Relaxed structures from a DFT study of interstitial F at the perfect screw dislocation in Ge (Fd-3m)

They can include metastable forms and reference structures, such as a clean host or a free molecule. Learned potentials proposed many of the starting structures, and made any amorphous part.

The defect in the dipole's cell (FGe576), relaxed in r2SCAN:
577
Lattice="21.2816 -19.7002 2.0054 20.7081 19.7002 -2.014 0 0 16.0607" pbc="T T T"
Ge 30.173 10.251 -1.003
Ge 27.837 9.479 -0.774
Ge 13.866 6.902 -0.662
Ge 13.87 9.361 -0.729
Ge 25.526 6.193 -0.564
Ge 16.187 10.205 -0.586
Ge 23.175 10.285 -0.57
Ge 16.184 12.667 -0.552
Ge 25.486 13.591 -0.609
Ge 18.554 6.138 -0.492
Ge 20.868 6.981 -0.482
Ge 20.857 9.443 -0.526
Ge 23.166 12.748 -0.517
Ge 18.499 13.508 -0.474
Ge 18.587 3.679 -0.345
Ge 18.473 15.968 -0.336
Ge 20.779 16.823 -0.313
Ge 20.717 19.279 -0.052
Ge 14.188 -0.474 0.048
Ge 16.446 0.377 -0.035
Ge 40.812 0.405 0.005
Ge 5.835 0.471 0.085
Ge 30.088 0.555 0.312
Ge 25.759 -3.659 0.409
Ge 14.114 -2.939 0.374
Ge 5.713 2.92 0.374
Ge 36.069 3.617 0.397
Ge 33.751 2.753 0.527
Ge 28.077 -2.813 0.554
Ge 8.046 3.67 0.629
Ge 11.825 -6.296 0.748
Ge 11.835 -3.876 0.668
Ge 8.045 6.15 0.732
Ge 30.464 -6.974 0.87
Ge 31.347 6.977 0.886
Ge 10.36 9.417 1.01
Ge 31.356 9.436 0.957
Ge 9.471 -6.988 1.084
Ge 10.36 6.95 1.09
Ge 32.786 -6.194 1.238
Ge 28.994 6.274 1.218
Ge 12.7 10.18 1.24
Ge 32.782 -3.724 1.345
Ge 28.988 3.853 1.278
Ge 26.676 10.291 1.284
Ge 26.673 12.759 1.346
Ge 7.062 -2.775 1.438
Ge 12.752 2.797 1.402
Ge 15.05 6.104 1.394
Ge 17.361 9.401 1.438
Ge 24.35 9.472 1.42
Ge 15.013 13.479 1.448
Ge 15.07 3.642 1.548
Ge 22.042 6.168 1.533
Ge 17.37 6.94 1.489
Ge 24.358 7.01 1.453
Ge 19.678 10.243 1.481
Ge 19.667 12.703 1.527
Ge 21.98 13.546 1.516
Ge 4.747 -3.64 1.562
Ge 35.107 -2.943 1.592
Ge 26.71 2.924 1.59
Ge 10.752 -0.568 1.674
Ge 19.761 2.858 1.699
Ge 22.067 3.707 1.674
Ge 21.947 16.005 1.663
Ge 34.993 -0.491 1.888
Ge 26.637 0.457 1.907
Ge 17.541 -0.453 2.034
Ge 24.38 -0.396 1.991
Ge 2.29 0.44 1.988
Ge 12.969 0.369 1.963
Ge 19.842 0.402 1.979
Ge 37.307 0.371 1.992
Ge 6.972 -0.34 2.115
Ge 20.04 -16.839 2.277
Ge 22.345 -15.983 2.298
Ge 22.24 -3.697 2.303
Ge 17.596 -2.911 2.278
Ge 24.546 -2.843 2.347
Ge 22.322 -13.524 2.436
Ge 19.957 -7 2.441
Ge 15.288 -3.754 2.384
Ge 37.255 2.822 2.356
Ge 4.543 3.741 2.387
Ge 17.655 -12.768 2.479
Ge 24.636 -12.684 2.512
Ge 17.649 -10.304 2.531
Ge 24.636 -10.222 2.546
Ge 19.966 -9.461 2.487
Ge 15.301 -6.212 2.525
Ge 22.272 -6.156 2.451
Ge 15.335 -13.612 2.571
Ge 26.959 -6.92 2.619
Ge 10.623 -2.893 2.614
Ge 12.985 -9.497 2.738
Ge 26.953 -9.378 2.686
Ge 12.988 -7.046 2.743
Ge 29.313 -3.651 2.691
Ge 32.541 3.635 2.663
Ge 29.297 -6.126 2.814
Ge 9.2 3.007 2.763
Ge 32.542 6.106 2.808
Ge 30.095 0.596 2.934
Ge 9.101 0.597 3.047
Ge 30.173 10.269 3.021
Ge 33.986 -7.07 3.241
Ge 8.298 -6.13 3.163
Ge 30.185 3.008 3.212
Ge 11.549 6.112 3.169
Ge 8.313 -3.655 3.283
Ge 11.552 3.641 3.314
Ge 27.844 7.023 3.286
Ge 13.867 9.387 3.298
Ge 27.841 9.483 3.272
Ge 31.625 -2.898 3.36
Ge 13.874 6.923 3.363
Ge 16.19 10.21 3.431
Ge 23.171 10.278 3.443
Ge 25.481 13.58 3.393
Ge 18.545 6.13 3.521
Ge 25.523 6.201 3.459
Ge 20.862 6.975 3.529
Ge 20.853 9.436 3.486
Ge 16.181 12.67 3.467
Ge 23.163 12.739 3.495
Ge 18.495 13.515 3.544
Ge 36.28 -3.761 3.596
Ge 3.542 -2.836 3.63
Ge 16.262 2.817 3.615
Ge 25.539 3.741 3.59
Ge 38.587 -2.914 3.697
Ge 23.235 2.894 3.706
Ge 18.574 3.669 3.666
Ge 18.468 15.976 3.687
Ge 20.773 16.826 3.707
Ge 38.536 -0.455 3.944
Ge 27.968 -0.342 3.863
Ge 3.377 -0.392 3.986
Ge 21.004 -0.421 4.018
Ge 16.308 0.37 3.988
Ge 23.285 0.438 3.986
Ge 33.967 0.367 4.019
Ge 40.835 0.401 3.993
Ge 20.693 19.28 3.992
Ge 13.988 -0.49 4.098
Ge 5.635 0.459 4.066
Ge 23.521 -16.807 4.278
Ge 18.86 -16.029 4.32
Ge 18.766 -3.731 4.303
Ge 21.071 -2.877 4.279
Ge 31.751 -0.572 4.303
Ge 18.79 -6.191 4.442
Ge 25.748 -3.639 4.421
Ge 14.111 -2.939 4.389
Ge 5.712 2.923 4.39
Ge 36.063 3.641 4.429
Ge 18.834 -13.567 4.465
Ge 25.808 -13.502 4.522
Ge 21.149 -12.721 4.454
Ge 21.143 -10.259 4.497
Ge 23.461 -9.416 4.538
Ge 16.476 -7.03 4.52
Ge 23.456 -6.952 4.484
Ge 28.064 -2.778 4.541
Ge 14.163 -12.792 4.627
Ge 16.478 -9.491 4.555
Ge 25.776 -6.108 4.581
Ge 11.778 -3.688 4.645
Ge 33.743 2.797 4.577
Ge 28.129 -12.686 4.695
Ge 14.163 -10.334 4.695
Ge 28.13 -10.228 4.71
Ge 7.991 3.86 4.684
Ge 11.78 -6.168 4.75
Ge 8.001 6.279 4.763
Ge 30.468 -6.986 4.892
Ge 31.356 6.947 4.886
Ge 30.459 -9.447 4.965
Ge 10.365 9.427 5.026
Ge 31.354 9.415 4.963
Ge 9.464 -6.966 5.113
Ge 10.356 6.967 5.099
Ge 32.824 -6.302 5.228
Ge 29.038 6.152 5.242
Ge 32.827 -3.881 5.31
Ge 29.046 3.673 5.343
Ge 12.696 10.204 5.279
Ge 26.656 10.32 5.297
Ge 7.072 -2.816 5.42
Ge 15.05 6.087 5.41
Ge 24.342 9.473 5.437
Ge 26.654 12.775 5.366
Ge 12.762 2.759 5.45
Ge 22.033 6.173 5.548
Ge 17.369 6.934 5.506
Ge 24.347 7.012 5.471
Ge 17.362 9.398 5.454
Ge 19.681 10.241 5.495
Ge 19.672 12.703 5.54
Ge 15.013 13.482 5.469
Ge 21.988 13.55 5.528
Ge 4.753 -3.66 5.563
Ge 35.107 -2.944 5.605
Ge 26.712 2.921 5.601
Ge 15.079 3.619 5.569
Ge 9.069 0.551 5.69
Ge 19.751 2.859 5.71
Ge 22.056 3.713 5.686
Ge 21.959 16.011 5.675
Ge 35.178 -0.479 5.939
Ge 26.826 0.469 5.888
Ge 17.534 -0.457 5.999
Ge 6.854 -0.388 5.98
Ge 24.509 -0.388 5.997
Ge 19.816 0.402 5.967
Ge 37.437 0.372 6.012
Ge 12.852 0.324 6.128
Ge 2.285 0.436 6.057
Ge 20.045 -16.844 6.288
Ge 22.35 -15.994 6.308
Ge 22.251 -3.687 6.322
Ge 17.587 -2.913 6.285
Ge 22.327 -13.533 6.449
Ge 15.282 -3.761 6.402
Ge 24.562 -2.836 6.374
Ge 37.272 2.818 6.364
Ge 4.54 3.741 6.4
Ge 17.656 -12.758 6.497
Ge 24.641 -12.691 6.526
Ge 17.651 -10.296 6.548
Ge 19.969 -9.455 6.505
Ge 19.962 -6.994 6.46
Ge 15.3 -6.22 6.532
Ge 22.278 -6.149 6.468
Ge 15.337 -13.598 6.6
Ge 24.634 -10.231 6.56
Ge 26.953 -6.949 6.628
Ge 9.2 2.875 6.63
Ge 12.978 -9.499 6.722
Ge 26.959 -9.416 6.694
Ge 12.978 -7.038 6.707
Ge 29.273 -3.66 6.679
Ge 32.507 3.631 6.717
Ge 29.276 -6.132 6.823
Ge 10.625 -3.021 6.778
Ge 32.521 6.108 6.835
Ge 31.718 -0.628 6.941
Ge 30.172 10.251 7.028
Ge 10.723 -0.612 7.062
Ge 8.276 -6.124 7.19
Ge 31.628 -3.039 7.241
Ge 11.528 6.108 7.176
Ge 27.834 7.036 7.247
Ge 33.976 -7.041 7.299
Ge 8.273 -3.655 7.332
Ge 11.511 3.634 7.297
Ge 13.871 9.36 7.306
Ge 27.835 9.485 7.253
Ge 30.191 2.877 7.373
Ge 13.867 6.902 7.37
Ge 16.187 10.205 7.446
Ge 25.485 13.592 7.423
Ge 18.554 6.138 7.54
Ge 25.522 6.196 7.465
Ge 20.857 9.443 7.505
Ge 23.174 10.286 7.461
Ge 16.184 12.667 7.482
Ge 23.165 12.749 7.515
Ge 36.274 -3.76 7.611
Ge 3.564 -2.84 7.636
Ge 16.281 2.824 7.643
Ge 25.536 3.737 7.606
Ge 20.868 6.982 7.55
Ge 18.499 13.508 7.557
Ge 38.578 -2.911 7.722
Ge 23.228 2.894 7.709
Ge 18.586 3.679 7.687
Ge 18.473 15.968 7.698
Ge 20.778 16.823 7.717
Ge 33.84 0.316 7.892
Ge 38.525 -0.457 8.012
Ge 3.518 -0.391 8.008
Ge 20.979 -0.421 8.006
Ge 27.841 -0.395 8.016
Ge 16.447 0.377 7.997
Ge 23.278 0.435 7.952
Ge 40.807 0.403 8.035
Ge 20.714 19.279 7.978
Ge 14.189 -0.474 8.079
Ge 5.836 0.472 8.115
Ge 23.516 -16.805 8.303
Ge 18.868 -16.024 8.33
Ge 18.758 -3.726 8.314
Ge 21.064 -2.876 8.29
Ge 30.056 0.542 8.293
Ge 25.757 -3.662 8.439
Ge 14.114 -2.939 8.405
Ge 5.714 2.921 8.404
Ge 36.066 3.618 8.433
Ge 18.839 -13.565 8.477
Ge 25.81 -13.501 8.546
Ge 21.152 -12.721 8.464
Ge 21.144 -10.262 8.51
Ge 16.466 -7.03 8.537
Ge 23.455 -6.96 8.5
Ge 18.782 -6.188 8.456
Ge 14.146 -12.78 8.649
Ge 16.472 -9.492 8.572
Ge 23.461 -9.42 8.552
Ge 25.774 -6.124 8.594
Ge 28.075 -2.821 8.596
Ge 33.75 2.754 8.571
Ge 14.145 -10.31 8.709
Ge 11.834 -3.876 8.698
Ge 8.046 3.672 8.659
Ge 28.122 -12.665 8.762
Ge 28.126 -10.212 8.755
Ge 11.825 -6.296 8.778
Ge 8.045 6.151 8.762
Ge 30.463 -6.972 8.903
Ge 31.351 6.968 8.915
Ge 30.462 -9.439 8.981
Ge 10.36 9.421 9.039
Ge 31.358 9.43 8.984
Ge 9.471 -6.987 9.115
Ge 10.36 6.953 9.12
Ge 28.994 6.282 9.238
Ge 32.78 -6.179 9.253
Ge 28.993 3.865 9.321
Ge 12.697 10.193 9.267
Ge 26.677 10.291 9.315
Ge 32.756 -3.707 9.39
Ge 12.751 2.798 9.434
Ge 15.05 6.105 9.426
Ge 26.673 12.76 9.377
Ge 7.062 -2.774 9.469
Ge 17.37 6.941 9.52
Ge 24.36 7.011 9.486
Ge 17.361 9.402 9.47
Ge 24.35 9.472 9.451
Ge 19.678 10.243 9.512
Ge 15.009 13.485 9.477
Ge 21.98 13.546 9.547
Ge 4.747 -3.639 9.593
Ge 35.092 -2.953 9.621
Ge 26.713 2.923 9.611
Ge 15.07 3.642 9.579
Ge 22.043 6.168 9.565
Ge 19.666 12.703 9.559
Ge 10.752 -0.568 9.705
Ge 19.763 2.858 9.73
Ge 22.069 3.707 9.706
Ge 21.947 16.005 9.694
Ge 34.968 -0.503 9.929
Ge 26.631 0.457 9.935
Ge 24.375 -0.397 10.018
Ge 2.288 0.439 10.018
Ge 12.969 0.369 9.994
Ge 19.844 0.402 10.012
Ge 37.288 0.369 10.021
Ge 17.542 -0.453 10.066
Ge 6.972 -0.339 10.146
Ge 20.041 -16.84 10.305
Ge 22.345 -15.985 10.326
Ge 22.241 -3.697 10.333
Ge 17.596 -2.912 10.309
Ge 15.288 -3.754 10.414
Ge 24.547 -2.844 10.377
Ge 37.261 2.823 10.386
Ge 4.542 3.741 10.417
Ge 22.321 -13.526 10.465
Ge 17.653 -12.768 10.51
Ge 24.635 -12.685 10.541
Ge 19.965 -9.462 10.517
Ge 19.957 -7.001 10.471
Ge 22.271 -6.157 10.481
Ge 15.332 -13.611 10.605
Ge 17.647 -10.305 10.562
Ge 24.636 -10.224 10.575
Ge 26.962 -6.92 10.649
Ge 15.301 -6.213 10.556
Ge 10.623 -2.893 10.645
Ge 26.951 -9.378 10.716
Ge 29.359 -3.639 10.714
Ge 32.536 3.627 10.708
Ge 12.985 -9.498 10.768
Ge 12.988 -7.047 10.773
Ge 29.295 -6.113 10.842
Ge 9.199 3.008 10.793
Ge 32.542 6.098 10.841
Ge 30.095 0.579 10.902
Ge 30.176 10.265 11.05
Ge 9.101 0.598 11.078
Ge 8.298 -6.13 11.194
Ge 30.18 2.984 11.239
Ge 11.548 6.114 11.199
Ge 33.978 -7.054 11.266
Ge 8.313 -3.655 11.313
Ge 11.551 3.643 11.344
Ge 27.851 7.019 11.317
Ge 13.864 9.396 11.326
Ge 27.844 9.479 11.301
Ge 31.637 -2.735 11.357
Ge 13.872 6.93 11.392
Ge 25.482 13.578 11.425
Ge 25.528 6.199 11.489
Ge 20.853 9.436 11.517
Ge 16.188 10.214 11.461
Ge 23.171 10.277 11.474
Ge 16.178 12.674 11.496
Ge 23.163 12.738 11.526
Ge 36.274 -3.756 11.627
Ge 16.263 2.817 11.646
Ge 25.55 3.74 11.62
Ge 18.546 6.13 11.552
Ge 20.863 6.975 11.561
Ge 18.493 13.516 11.574
Ge 38.582 -2.913 11.727
Ge 3.542 -2.836 11.661
Ge 23.243 2.894 11.735
Ge 18.575 3.668 11.697
Ge 18.467 15.978 11.716
Ge 20.772 16.827 11.738
Ge 27.976 -0.346 11.876
Ge 38.528 -0.453 11.972
Ge 3.377 -0.392 12.016
Ge 16.309 0.369 12.019
Ge 23.295 0.438 12.02
Ge 40.829 0.401 12.022
Ge 20.692 19.282 12.02
Ge 13.989 -0.49 12.129
Ge 21.011 -0.42 12.051
Ge 33.979 0.398 12.053
Ge 5.635 0.46 12.096
Ge 23.52 -16.807 12.308
Ge 18.863 -16.03 12.346
Ge 18.768 -3.73 12.333
Ge 21.074 -2.876 12.31
Ge 25.756 -3.641 12.449
Ge 14.112 -2.939 12.419
Ge 5.711 2.923 12.421
Ge 36.076 3.663 12.447
Ge 18.834 -13.567 12.495
Ge 21.149 -12.721 12.483
Ge 21.143 -10.259 12.526
Ge 23.457 -6.953 12.514
Ge 18.791 -6.19 12.472
Ge 31.712 -0.313 12.509
Ge 25.808 -13.501 12.552
Ge 16.479 -9.49 12.586
Ge 23.461 -9.417 12.567
Ge 16.477 -7.029 12.55
Ge 25.776 -6.11 12.609
Ge 28.075 -2.785 12.552
Ge 33.767 2.829 12.621
Ge 14.161 -12.79 12.661
Ge 28.129 -12.684 12.725
Ge 14.163 -10.333 12.725
Ge 28.132 -10.226 12.739
Ge 11.778 -3.688 12.675
Ge 7.99 3.86 12.714
Ge 11.781 -6.168 12.78
Ge 8.001 6.28 12.793
Ge 30.472 -6.978 12.915
Ge 31.36 6.947 12.923
Ge 30.46 -9.44 12.994
Ge 31.356 9.413 12.993
Ge 9.466 -6.968 13.141
Ge 10.355 6.969 13.129
Ge 10.365 9.431 13.054
Ge 32.822 -6.267 13.25
Ge 32.806 -3.84 13.286
Ge 29.041 6.142 13.275
Ge 12.694 10.215 13.307
Ge 26.66 10.314 13.328
Ge 7.072 -2.816 13.45
F 31.386 1.508 13.369
Ge 29.059 3.665 13.377
Ge 15.049 6.089 13.438
Ge 26.656 12.771 13.396
Ge 12.762 2.759 13.48
Ge 17.369 6.934 13.536
Ge 24.351 7.009 13.501
Ge 17.362 9.398 13.483
Ge 24.344 9.471 13.467
Ge 19.68 10.241 13.525
Ge 15.011 13.486 13.499
Ge 4.753 -3.661 13.594
Ge 35.092 -2.936 13.633
Ge 26.724 2.925 13.634
Ge 15.079 3.62 13.598
Ge 22.036 6.171 13.578
Ge 19.671 12.704 13.569
Ge 21.988 13.55 13.558
Ge 9.068 0.551 13.72
Ge 19.755 2.859 13.74
Ge 22.061 3.711 13.716
Ge 21.958 16.011 13.705
Ge 26.854 0.472 13.916
Ge 17.537 -0.457 14.03
Ge 35.182 -0.471 13.962
Ge 6.853 -0.388 14.01
Ge 24.531 -0.385 14.03
Ge 19.82 0.402 13.999
Ge 37.438 0.379 14.044
Ge 2.284 0.437 14.086
Ge 12.851 0.324 14.158
Ge 20.045 -16.844 14.317
Ge 22.35 -15.995 14.338
Ge 17.588 -2.912 14.315
Ge 15.283 -3.76 14.432
Ge 22.257 -3.684 14.352
Ge 24.57 -2.833 14.4
Ge 37.276 2.827 14.385
Ge 4.539 3.74 14.431
Ge 22.326 -13.534 14.479
Ge 17.665 -12.745 14.528
Ge 19.974 -9.448 14.535
Ge 19.966 -6.989 14.49
Ge 22.282 -6.145 14.498
Ge 15.352 -13.582 14.63
Ge 24.641 -12.692 14.556
Ge 17.658 -10.287 14.579
Ge 24.633 -10.233 14.59
Ge 15.301 -6.219 14.562
Ge 26.958 -9.419 14.724
Ge 12.978 -7.037 14.737
Ge 26.95 -6.955 14.657
Ge 29.27 -3.671 14.704
Ge 9.2 2.875 14.66
Ge 32.526 3.663 14.741
Ge 12.978 -9.498 14.752
Ge 29.272 -6.14 14.849
Ge 10.625 -3.022 14.808
Ge 32.535 6.129 14.878
Ge 31.727 -0.696 15.072
Ge 10.722 -0.612 15.092
Ge 8.277 -6.127 15.219
Ge 11.528 6.108 15.205
Ge 33.972 -7.026 15.32
Ge 31.629 -3.091 15.277
Ge 11.51 3.635 15.327
Ge 27.839 7.028 15.281
Ge 8.273 -3.657 15.362
Ge 30.224 2.879 15.402
Ge 36.271 -3.755 15.632
Ge 25.54 3.733 15.637
Ge 3.564 -2.84 15.666
Ge 16.281 2.824 15.671
Ge 23.232 2.893 15.741
Ge 38.576 -2.908 15.75
Ge 33.848 0.309 15.928
Ge 38.532 -0.453 16.039
Ge 3.517 -0.391 16.038
Ge 20.986 -0.419 16.037
Ge 23.288 0.434 15.982
Ge 27.872 -0.381 16.059
Ge 23.514 -16.805 16.334
Ge 18.761 -3.723 16.345
Ge 21.067 -2.874 16.319
Ge 18.871 -16.021 16.361
Ge 18.842 -13.562 16.507
Ge 21.155 -12.719 16.495
Ge 21.146 -10.259 16.54
Ge 23.457 -6.957 16.53
Ge 18.785 -6.184 16.487
Ge 25.809 -13.501 16.576
Ge 16.478 -9.484 16.602
Ge 23.463 -9.418 16.582
Ge 16.47 -7.025 16.567
Ge 25.776 -6.122 16.623
Ge 14.157 -12.765 16.677
Ge 14.152 -10.3 16.739
Ge 28.122 -12.666 16.792
Ge 28.127 -10.212 16.785
Ge 30.463 -9.44 17.012
